Simulation summary

formula & space group & system & method & result \\
\hline
tetragonal Br5CsPb2 & I4/mcm & - & DD-r²SCANH with spin-orbit coupling & bandgap difference (lowest direct − fundamental, DD-r2SCANH) 0.21 eV \\
Rb3SbTe3 & R3m & temperature: 300 & Boltzmann equation in PET-MAD (on a structure that the potential relaxed and DFT didn't) & phonon mean free path at 50% cumulative lattice thermal conductivity at 300 K (BTE, machine-learning potential) 5.8 nm \\